{"compound": "Ti2CoIr3", "space_group": "R-3m", "method": "DFT (PBEsol)", "formation energy [eV per atom]": -0.43}